* rhombohedral Pb5Ba3S8 (space group R3m, no. 160): r2SCAN effective hole mass m_h* along the direction of smallest mass 0.29 m_e, m_h* along the heaviest direction 0.31 m_e, hole density-of-states effective mass 0.28 m_e, separation ΔE between the top valence band and the next lower band at the hole band edge 1.27 eV, closest approach in energy of the top valence band to the next lower band around the VBM 0.99 eV, splitting between the spin-up and spin-down valence band maxima 0.00 eV
* trigonal Al2In2Sb2O7 (space group P-3m1, no. 164): a calculation of effective masses (r2SCAN on HSE06's structure, without spin-orbit coupling) effective hole mass m_h* along the direction of smallest mass 4.64 m_e, m_h* along the heaviest direction 18.33 m_e, separation ΔE between the top valence band and the next lower band at the hole band edge 0.00 eV, closest approach in energy of the next band to the lowest conduction band in the vicinity of the CBM 0.79 eV, closest approach in energy of the top valence band to the next lower band around the VBM 0.00 eV
* hexagonal magnesium selenide (MgSe) (space group P63/mmc, no. 194): a calculation of effective masses (r2SCAN on HSE06's structure, without spin-orbit coupling) effective hole mass m_h* along the direction of smallest mass 0.24 m_e, m_h* along the heaviest direction 0.86 m_e, separation ΔE between the top valence band and the next lower band at the hole band edge 0.96 eV, closest approach in energy of the next band to the lowest conduction band in the vicinity of the CBM 0.05 eV, closest approach in energy of the top valence band to the next lower band around the VBM 0.85 eV
* LuScN2 (space group P4/mmm): a calculation of effective masses (r2SCAN on HSE06's structure, without spin-orbit coupling) effective hole mass m_h* along the direction of smallest mass 0.35 m_e, m_h* along the heaviest direction 0.65 m_e, separation ΔE between the top valence band and the next lower band at the hole band edge 0.00 eV, closest approach in energy of the next band to the lowest conduction band in the vicinity of the CBM 0.00 eV, closest approach in energy of the top valence band to the next lower band around the VBM 0.00 eV, energy separation between the CBM and the opposite-spin conduction band edge 0.00 eV
* InSnSbO6 (space group Cm): a calculation of effective masses (r2SCAN on HSE06's structure, without spin-orbit coupling) effective hole mass m_h* along the direction of smallest mass 2.34 m_e, m_h* along the heaviest direction 28.81 m_e, separation ΔE between the top valence band and the next lower band at the hole band edge 0.05 eV, minimum vertical separation between the two lowest conduction bands near the CBM (r2SCAN) 3.24 eV, closest approach in energy of the top valence band to the next lower band around the VBM 0.00 eV
* cubic double perovskite barium zinc tungstate: a calculation of effective masses (r2SCAN on HSE06's structure, without spin-orbit coupling) effective hole mass m_h* along the direction of smallest mass 1.06 m_e, m_h* along the heaviest direction 1.06 m_e, separation ΔE between the top valence band and the next lower band at the hole band edge 0.33 eV, closest approach in energy of the next band to the lowest conduction band in the vicinity of the CBM 0.69 eV, closest approach in energy of the top valence band to the next lower band around the VBM 0.00 eV
* tetragonal TlLiSe (space group P4/nmm, no. 129): a calculation of effective masses (r2SCAN on HSE06's structure, without spin-orbit coupling) effective hole mass m_h* along the direction of smallest mass 0.77 m_e, m_h* along the heaviest direction 3.32 m_e, separation ΔE between the top valence band and the next lower band at the hole band edge 0.84 eV, closest approach in energy of the next band to the lowest conduction band in the vicinity of the CBM 2.99 eV, closest approach in energy of the top valence band to the next lower band around the VBM 0.28 eV, larger of the average electron and hole effective masses in r2SCAN 1.03 m_e
* elpasolite AlNaK2H6: a calculation of effective masses (r2SCAN on HSE06's structure, without spin-orbit coupling) effective hole mass m_h* along the direction of smallest mass 1.08 m_e, m_h* along the heaviest direction 1.08 m_e, separation ΔE between the top valence band and the next lower band at the hole band edge 1.71 eV, closest approach in energy of the next band to the lowest conduction band in the vicinity of the CBM 3.01 eV, closest approach in energy of the top valence band to the next lower band around the VBM 1.26 eV, larger of the average electron and hole effective masses in r2SCAN 1.08 m_e
* trigonal SnMgSb2Br4 (space group P3m1, no. 156): a calculation of effective masses (r2SCAN on HSE06+D3's structure, without spin-orbit coupling) effective hole mass m_h* along the direction of smallest mass 0.30 m_e, m_h* along the heaviest direction 19.56 m_e, separation ΔE between the top valence band and the next lower band at the hole band edge 0.00 eV, closest approach in energy of the next band to the lowest conduction band in the vicinity of the CBM 0.66 eV, closest approach in energy of the top valence band to the next lower band around the VBM 0.00 eV
* MoTeBr (space group P-1): a calculation of effective masses (r2SCAN on HSE06+D3's structure, without spin-orbit coupling) effective hole mass m_h* along the direction of smallest mass 0.91 m_e, m_h* along the heaviest direction 5.40 m_e, separation ΔE between the top valence band and the next lower band at the hole band edge 0.44 eV, closest approach in energy of the next band to the lowest conduction band in the vicinity of the CBM 0.16 eV, closest approach in energy of the top valence band to the next lower band around the VBM 0.17 eV
* tetragonal molybdenum(VI) oxide (MoO3) (space group I4mm, no. 107): r2SCAN+D4 effective hole mass m_h* along the direction of smallest mass 1.04 m_e, separation ΔE between the top valence band and the next lower band at the hole band edge 1.68 eV, average in-plane m_e* 0.18 m_e
* rhombohedral indium selenide chloride (InSeCl) (space group R3m, no. 160): a calculation of effective masses (r2SCAN on HSE06+D3's structure, without spin-orbit coupling) effective hole mass m_h* along the direction of smallest mass 0.71 m_e, separation ΔE between the top valence band and the next lower band at the hole band edge 0.00 eV, closest approach in energy of the next band to the lowest conduction band in the vicinity of the CBM 2.90 eV, closest approach in energy of the top valence band to the next lower band around the VBM 0.00 eV
* Sc2O2ICl (space group Pmm2): r2SCAN+D4 effective hole mass m_h* along the direction of smallest mass 0.21 m_e, separation ΔE between the top valence band and the next lower band at the hole band edge 1.87 eV, mean in-plane effective mass of holes m_h* 0.39 m_e
* cubic double perovskite GaSr2SbO6: a calculation of effective masses (r2SCAN on HSE06's structure, without spin-orbit coupling) effective hole mass m_h* along the direction of smallest mass 1.80 m_e, m_h* along the heaviest direction 1.80 m_e, separation ΔE between the top valence band and the next lower band at the hole band edge 0.00 eV, closest approach in energy of the next band to the lowest conduction band in the vicinity of the CBM 4.01 eV, closest approach in energy of the top valence band to the next lower band around the VBM 0.00 eV
* rhombohedral Ga3InO6 (space group R3, no. 146): a calculation of effective masses (r2SCAN on HSE06's structure, without spin-orbit coupling) effective hole mass m_h* along the direction of smallest mass 2.33 m_e, m_h* along the heaviest direction 2.47 m_e, separation ΔE between the top valence band and the next lower band at the hole band edge 0.21 eV, closest approach in energy of the next band to the lowest conduction band in the vicinity of the CBM 3.58 eV, closest approach in energy of the top valence band to the next lower band around the VBM 0.05 eV
* chalcopyrite zinc silicon phosphide (space group I-42d, no. 122): a calculation of effective masses (r2SCAN on HSE06+D3's structure, without spin-orbit coupling) effective hole mass m_h* along the direction of smallest mass 0.41 m_e, m_h* along the heaviest direction 0.48 m_e, separation ΔE between the top valence band and the next lower band at the hole band edge 0.15 eV, closest approach in energy of the next band to the lowest conduction band in the vicinity of the CBM 0.64 eV, closest approach in energy of the top valence band to the next lower band around the VBM 0.07 eV, larger of the average electron and hole effective masses in r2SCAN 0.46 m_e; vs experiment: hole mass 0.4 m_e (300 K, Hall effect)
* monoclinic barium tellurite (BaTeO3) (space group P21/m, no. 11): a calculation of effective masses (r2SCAN on HSE06's structure, without spin-orbit coupling) effective hole mass m_h* along the direction of smallest mass 0.55 m_e, m_h* along the heaviest direction 13.11 m_e, separation ΔE between the top valence band and the next lower band at the hole band edge 0.02 eV, closest approach in energy of the next band to the lowest conduction band in the vicinity of the CBM 1.05 eV, closest approach in energy of the top valence band to the next lower band around the VBM 0.00 eV
* monoclinic zinc indium selenide (ZnIn2Se4) (space group P21/m, no. 11): a calculation of effective masses (r2SCAN on HSE06+D3's structure, without spin-orbit coupling) effective hole mass m_h* along the direction of smallest mass 0.38 m_e, m_h* along the heaviest direction 3.29 m_e, separation ΔE between the top valence band and the next lower band at the hole band edge 0.22 eV, closest approach in energy of the next band to the lowest conduction band in the vicinity of the CBM 0.50 eV, closest approach in energy of the top valence band to the next lower band around the VBM 0.04 eV
* BN (space group F-43m): a calculation of effective masses (r2SCAN on HSE06's structure, without spin-orbit coupling) effective hole mass m_h* along the direction of smallest mass 0.62 m_e, m_h* along the heaviest direction 0.62 m_e, separation ΔE between the top valence band and the next lower band at the hole band edge 0.00 eV, minimum vertical separation between the two lowest conduction bands near the CBM (r2SCAN) 4.88 eV, closest approach in energy of the top valence band to the next lower band around the VBM 0.00 eV
* inverse spinel magnesium indium oxide (space group Imma, no. 74): a calculation of effective masses (r2SCAN on HSE06's structure, without spin-orbit coupling) effective hole mass m_h* along the direction of smallest mass 2.00 m_e, m_h* along the heaviest direction 4.42 m_e, separation ΔE between the top valence band and the next lower band at the hole band edge 0.05 eV, closest approach in energy of the next band to the lowest conduction band in the vicinity of the CBM 3.02 eV, closest approach in energy of the top valence band to the next lower band around the VBM 0.00 eV
* pyrite-type cadmium peroxide: a calculation of effective masses (r2SCAN on HSE06's structure, without spin-orbit coupling) effective hole mass m_h* along the direction of smallest mass 1.24 m_e, m_h* along the heaviest direction 1.24 m_e, separation ΔE between the top valence band and the next lower band at the hole band edge 0.00 eV, closest approach in energy of the next band to the lowest conduction band in the vicinity of the CBM 1.42 eV, closest approach in energy of the top valence band to the next lower band around the VBM 0.00 eV, energy separation between the CBM and the opposite-spin conduction band edge 0.00 eV
* orthorhombic AgTlSe (space group Pnma, no. 62): a calculation of effective masses (r2SCAN on HSE06's structure, without spin-orbit coupling) effective hole mass m_h* along the direction of smallest mass 0.58 m_e, m_h* along the heaviest direction 0.78 m_e, separation ΔE between the top valence band and the next lower band at the hole band edge 0.34 eV, closest approach in energy of the next band to the lowest conduction band in the vicinity of the CBM 0.26 eV, closest approach in energy of the top valence band to the next lower band around the VBM 0.03 eV, larger of the average electron and hole effective masses in r2SCAN 0.64 m_e
* NaBaBi (space group Pnma): a calculation of effective masses (r2SCAN on HSE06+D3's structure, without spin-orbit coupling) effective hole mass m_h* along the direction of smallest mass 0.27 m_e, m_h* along the heaviest direction 0.79 m_e, separation ΔE between the top valence band and the next lower band at the hole band edge 0.11 eV, closest approach in energy of the next band to the lowest conduction band in the vicinity of the CBM 0.35 eV, closest approach in energy of the top valence band to the next lower band around the VBM 0.04 eV, larger of the average electron and hole effective masses in r2SCAN 0.46 m_e
* rhombohedral ThCaN2 (space group R-3m, no. 166): a calculation of effective masses (r2SCAN on HSE06's structure, without spin-orbit coupling) effective hole mass m_h* along the direction of smallest mass 1.44 m_e, m_h* along the heaviest direction 14.07 m_e, separation ΔE between the top valence band and the next lower band at the hole band edge 0.29 eV, closest approach in energy of the next band to the lowest conduction band in the vicinity of the CBM 2.56 eV, closest approach in energy of the top valence band to the next lower band around the VBM 0.00 eV, larger of the average electron and hole effective masses in r2SCAN 2.05 m_e
* GeSiO4 (space group I-4): a calculation of effective masses (r2SCAN on HSE06's structure, without spin-orbit coupling) effective hole mass m_h* along the direction of smallest mass 12.73 m_e, m_h* along the heaviest direction 14.26 m_e, separation ΔE between the top valence band and the next lower band at the hole band edge 0.16 eV, closest approach in energy of the next band to the lowest conduction band in the vicinity of the CBM 3.85 eV, closest approach in energy of the top valence band to the next lower band around the VBM 0.00 eV
* rhombohedral Pb2Rb2O3 (space group R32, no. 155): a calculation of effective masses (r2SCAN on HSE06's structure, without spin-orbit coupling) effective hole mass m_h* along the direction of smallest mass 0.37 m_e, m_h* along the heaviest direction 0.55 m_e, separation ΔE between the top valence band and the next lower band at the hole band edge 1.35 eV, closest approach in energy of the next band to the lowest conduction band in the vicinity of the CBM 0.00 eV, closest approach in energy of the top valence band to the next lower band around the VBM 1.25 eV
* rhombohedral zirconium nitride bromide (ZrNBr) (space group R-3m, no. 166): r2SCAN+D4 effective hole mass m_h* along the direction of smallest mass 0.69 m_e, m_h* along the heaviest direction 1.70 m_e, separation ΔE between the top valence band and the next lower band at the hole band edge 0.83 eV, average in-plane m_e* 0.54 m_e
* tetragonal In3Mg2Sb4Cl (space group I-4m2, no. 119): a calculation of effective masses (r2SCAN on HSE06's structure, without spin-orbit coupling) effective hole mass m_h* along the direction of smallest mass 0.77 m_e, m_h* along the heaviest direction 2.87 m_e, separation ΔE between the top valence band and the next lower band at the hole band edge 0.00 eV, closest approach in energy of the next band to the lowest conduction band in the vicinity of the CBM 1.25 eV, closest approach in energy of the top valence band to the next lower band around the VBM 0.00 eV, energy separation between the CBM and the opposite-spin conduction band edge 0.00 eV
* rhombohedral Cd2LaSbO6 (space group R3, no. 146): a calculation of effective masses (r2SCAN on HSE06's structure, without spin-orbit coupling) effective hole mass m_h* along the direction of smallest mass 2.67 m_e, m_h* along the heaviest direction 6.80 m_e, separation ΔE between the top valence band and the next lower band at the hole band edge 0.22 eV, closest approach in energy of the next band to the lowest conduction band in the vicinity of the CBM 2.66 eV, closest approach in energy of the top valence band to the next lower band around the VBM 0.00 eV
* CsZnBO3 (space group P213): a calculation of effective masses (r2SCAN on HSE06's structure, without spin-orbit coupling) effective hole mass m_h* along the direction of smallest mass 5.97 m_e, m_h* along the heaviest direction 5.97 m_e, separation ΔE between the top valence band and the next lower band at the hole band edge 0.12 eV, closest approach in energy of the next band to the lowest conduction band in the vicinity of the CBM 1.97 eV, closest approach in energy of the top valence band to the next lower band around the VBM 0.00 eV, energy separation between the CBM and the opposite-spin conduction band edge 0.00 eV
* M'-yttrium tantalate (space group P2/c, no. 13): a calculation of effective masses (r2SCAN on HSE06's structure, without spin-orbit coupling) effective hole mass m_h* along the direction of smallest mass 1.41 m_e, m_h* along the heaviest direction 5.62 m_e, separation ΔE between the top valence band and the next lower band at the hole band edge 0.14 eV, closest approach in energy of the next band to the lowest conduction band in the vicinity of the CBM 0.12 eV, closest approach in energy of the top valence band to the next lower band around the VBM 0.08 eV, energy separation between the CBM and the opposite-spin conduction band edge 0.00 eV
* tetragonal W2ZnO5Cl4 (space group I-4m2, no. 119): r2SCAN+D4 effective hole mass m_h* along the direction of smallest mass 2.63 m_e, m_h* along the heaviest direction 27.04 m_e, separation ΔE between the top valence band and the next lower band at the hole band edge 0.00 eV, average in-plane m_e* 0.19 m_e